Simulation summary

Formula & System & Functional & Remark & Core-level Ru 3d5/2 binding energy (from the Fermi level, calibrated to one measured line) [eV] & Core-level Ru 3d5/2 binding-energy shift (relative to the substrate's own line) [eV] & Initial-state part of the Ru 3d5/2 shift (relative to the substrate's own line) [eV] & Final-state (screening) part of the Ru 3d5/2 shift (relative to the substrate's own line) [eV] \\
\hline
(2×2)-O_hcp/Ru(0001) at θ_O = 0.25 & surface Ru atom (bonded to O and 9 Ru, and to S of the adsorbate; 1.1 Å below the adsorbate-free surface's top heavy atom) beside intact adsorbed COS, adsorbed at a surface density of 0.99 × 10¹⁴ per cm² & r2SCAN ΔSCF on r2SCAN+rVV10 geometries & its lab check passed, but had no case like this; partly dissociated, with a bond stretched by over 18%; at best metastable, as a reacted form is lower & 280.16 & 0.16 & 0.17 & -0.01 \\